With r²SCAN+rVV10, we obtain for anti-CdCl2-type cesium oxide a B/G of 2.29, a v_l of 2.16 km/s, a shear wave velocity of 1.13 km/s, a mean sound speed of 1.27 km/s, a Debye temperature θ_D of 119 K and a minimal lattice thermal conductivity (k_min) of 0.25 W m⁻¹ K⁻¹.